We ran r2SCAN on the Ru4IrNiAl4 (110) surface in P4mm (6.2 Å film) and found that its surface formation energy is 2.4 J/m2.
We ran LDA on the Pt2NiIn4 (10-11) surface in R-3m (3.6 Å film) (remark: doubtful: it includes the strain energy of another functional's geometry) and found that its surface formation energy is 1.1 J/m2.
When the (110) surface of Ir8Ni in I4/mmm (11.4 Å film) is calculated with r2SCAN, the surface formation energy is 3.0 J/m2.
When the TiCrMnAl (110) surface in F-43m (6.3 Å film) is calculated with LDA (remark: doubtful: it includes the strain energy of another functional's geometry), the surface formation energy is 2.7 J/m2.
We ran vdW-DF3-opt2 on the (001) surface of Pd2Te in I4/mmm (12.3 Å film) and found that its surface formation energy is 1.4 J/m2.
We ran SG4 on the (100) surface of dicalcium stannate (Ca2SnO4) in Pbam (5.7 Å film) (remark: doubtful: it includes the strain energy of another functional's geometry) and found that its surface formation energy is 1.6 J/m2.
When the YScAsTe (11-20) surface in R3m (10.0 Å film) is calculated with optPBE-vdW (remark: doubtful: it includes the strain energy of another functional's geometry), the surface formation energy is 1.1 J/m2.
When the BaGaAlTe4 (100) surface in P4/nbm (16.8 Å film) is calculated with LDA (remark: doubtful: it includes the strain energy of another functional's geometry), the surface formation energy is 0.3 J/m2.
We ran SOGGA on the NbAu2 (001) surface in Cmcm (4.8 Å film) (remark: doubtful: it includes the strain energy of another functional's geometry) and found that its surface formation energy is 1.4 J/m2.
When the (001) surface of BaTiO3 in P21/m (12.6 Å film) is calculated with vdW-DF (remark: doubtful: it includes the strain energy of another functional's geometry), the surface formation energy is 0.5 J/m2.
We ran PET-OMat-S (machine-learned potential) on the (001) surface of Pt3Sn4 in C2/m (5.4 Å film) and found that its surface formation energy is 0.6 J/m2.
We ran HSE12 on the SnTaO3 (100) surface in C2 (5.2 Å film) (remark: doubtful: it includes the strain energy of another functional's geometry) and found that its surface formation energy is 0.6 J/m2.
We ran PBEsol on the K2PdS2 (100) surface in Pbam (10.2 Å film) and found that its surface formation energy is 0.6 J/m2.
We ran r2SCAN on the ScInAl2N4 (11-20) surface in P3m1 (6.6 Å film) and found that its surface formation energy is 1.5 J/m2.
When the Ra2Sn (110) surface in Fm-3m (9.0 Å film) is calculated with r2SCAN, the surface formation energy is 0.4 J/m2.
When the (11-20) surface of InAlPSb in P3m1 (4.2 Å film) is calculated with PET-OMAD-S (machine-learned potential), the surface formation energy is 0.5 J/m2.
When the HfMoN (110) surface in P4/nmm (9.0 Å film) is calculated with PBEsol, the surface formation energy is 2.2 J/m2.
We ran PET-OMat-S (machine-learned potential) on the SrCuP (11-20) surface in P-6m2 (6.1 Å film) and found that its surface formation energy is 0.9 J/m2.
We ran MS-PBEl on the (101) surface of Ca2Mg3La in P4/mmm (11.1 Å film) (remark: doubtful: it includes the strain energy of another functional's geometry) and found that its surface formation energy is 0.7 J/m2.
We ran PBEsol on the FePt2Au (11-20) surface in R-3m (6.9 Å film) and found that its surface formation energy is 2.0 J/m2.
When the In2Ga2S3Se3 (100) surface in C2 (9.5 Å film) is calculated with PET-OMAD-S (machine-learned potential), the surface formation energy is 0.3 J/m2.
When the La3BiSe2 (10-10) surface in P-3m1 (3.8 Å film) is calculated with SCAN+rVV10 (remark: doubtful: it includes the strain energy of another functional's geometry), the surface formation energy is 1.0 J/m2.
When the (010) surface of molybdenum hemicarbide (Mo2C) in Pnnm (13.0 Å film) is calculated with PET-OMat-S (machine-learned potential), the surface formation energy is 2.8 J/m2.
When the (100) surface of Ga5Ge in Cmmm (11.7 Å film) is calculated with r2SCAN, the surface formation energy is 0.4 J/m2.